DFT results

| formula | theory | result | measured |
|---|---|---|---|
| α-TeO2 | r2SCAN+rVV10 | density 6.06 g/cm^3; formation energy with respect to competing phases -64 meV/atom; cohesive energy per atom 3.85 eV atom⁻¹ | density = 5.99 g/cm³ (tetragonal, 298 K, X-ray density), cohesive energy = 3.57 eV per atom (heats of formation) |
| hexagonal Sb2Te | r2SCAN+rVV10 | ΔE_f -0.07 eV atom⁻¹ | - |